r2SCAN with half a core hole predicts that an O atom (neighbours Ga at 1.89 Å (which has 5 O), Zn at 1.95 Å (4 O), In at 2.16 Å (6 O)) in amorphous InGaZnO₄ generated with a cooling rate of 3 K/ps (defect-free, quenched sample 8, 1 eV broadening, energy scale calibrated to ZnO's measured peak) (remark: not checked against measurements; a learned potential made the glass) has a maximum cross-section σ_max of the 1st of 3 O K-edge absorption peaks of 0.85 Mb, an O K-edge XAS intensity at the top of peak 2 of 3 (as a cross section) of 0.93 Mb and an oxygen K-edge X-ray absorption cross section at peak 3 of 3 of 0.46 Mb.